First-principles data

With DFT (r2SCAN), we obtain for LiMgRhPd [P3m1] a net moment of 0.0 μB per atom.
Calculations on In2SiF6 [No. 164] with r2SCAN+rVV10 yield a net moment of 0.0 μB per atom.
Calculations on Mg4SrSb2Te2 [No. 166] with r2SCAN+rVV10 yield a net moment of 0.0 μB per atom.
Calculations on Sc2S5C4N4 [No. 12] with DFT (LDA) yield a net moment of 0.0 μB per atom.
Calculations on NaK2SbSe4 [No. 121] with r2SCAN+rVV10 yield a net moment of 0.0 μB per atom.
With r2SCAN+rVV10, we obtain for CuMg2 [No. 70] a net moment of 0.0 μB per atom.
With r2SCAN+rVV10, we obtain for LiSi2P5 [No. 12] a net moment of 0.0 μB per atom.
With DFT-PBE, we obtain for TaZr2CaP4 [No. 166] a net moment of 0.0 μB per atom.
Calculations on Cd3PCl3 [No. 164] with r2SCAN+rVV10 yield a net moment of 0.0 μB per atom.
Calculations on Mg3SiN [No. 221] with r2SCAN+rVV10 yield a net moment of 0.1 μB per atom.
Calculations on BaH(BH4) [R3m] with DFT (r2SCAN) yield a net moment of 0.0 μB per atom.
With DFT (r2SCAN), we obtain for Ti2ReIr [Fm-3m] a net moment of 0.0 μB per atom.